First-principles data

Within strained cells' stresses (r2SCAN+rVV10), changchengite (BiIrS) (temperature: 600, carriers: electrons, doping: 19) is found to have a longitudinal modulus, as AMSET was given it of 255 GPa.
rhombohedral tricalcium tungstate (Ca3WO6) [R-3] was studied in DFT-r2SCAN, where its formation energy equals -3.1 eV/atom. In experiments on Ca3WO6 (P21/c), the formation enthalpy is -2933 kJ/mol (298 K).
Within DFT-r2SCAN, the (100) face of tetragonal Fe8 Zn1 [I4/mmm] is found to have a surface energy of 2.2 J/m2.
Within DFT-r2SCAN, the (310) surface of Fe3Co7 [C2/m] is found to have a work function of 4.5 eV.
orthorhombic Cu2 In2 Mg1 S5 [C222_1] was studied in DFT-HSE06, where its calculated least direct gap equals 1.66 eV, its calculated band gap with spin-orbit coupling equals 1.64 eV, its density equals 4.13 g/cm³ and its energy above competing phases equals 8 meV/atom.
Within r2SCAN+rVV10, cubic Pb7 Sn1 Te8 [Fm-3m] is found to have a formation energy of -0.5 eV/atom.
orthorhombic O5 P1 Sb1 [P2_12_12_1] was studied in DFT-r2SCAN, where its lattice thermal conductivity along a at 300 K by the Boltzmann equation in r2SCAN equals 9.96 W/(m K), its lattice thermal conductivity along b at 300 K by the Boltzmann equation in r2SCAN equals 4.30 W/(m K), its lattice thermal conductivity along c at 300 K by the Boltzmann equation in r2SCAN equals 5.95 W/(m K), its free path beyond which half of the heat is carried at 300 K by the Boltzmann equation in r2SCAN equals 49.6 nm, its mean lattice thermal conductivity with one isotope of each element at 300 K by the Boltzmann equation in r2SCAN equals 6.77 W/(m K) and its share of the heat-carrying phonons' scattering that is by four-phonon collisions at 300 K by the Boltzmann equation in r2SCAN equals 11.9 %.
tetragonal cadmium telluromolybdate (CdMoTeO6) [P-42_1m] was studied in DFT-r2SCAN, where its electronic permittivity equals 4.41, its lowest optical vibration at Γ equals 41 cm⁻¹, its highest vibration at Γ, with the longitudinal shift equals 979 cm⁻¹ and its static permittivity across the layers equals 7.24.
La3BiO6 [P21/c] was studied in DFT-HSE06, where its calculated least direct gap equals 4.20 eV and its calculated band gap with spin-orbit coupling equals 4.14 eV.
Within DFT-r2SCAN, tetragonal Ag1 O1 Rb1 [I4/mmm] is found to have an electronic permittivity of 3.55, a lowest optical vibration at Γ of 41 cm⁻¹ and a highest vibration at Γ, with the longitudinal shift of 542 cm⁻¹.
hexagonal Ga1 Lu1 O3 [P6_3cm] was studied in DFT-r2SCAN, where its electronic permittivity equals 3.96.
Within r2SCAN+rVV10, rhombohedral Al1 S1 Si1 [R-3m] is found to have a net magnetic moment of 0.0 μB/atom.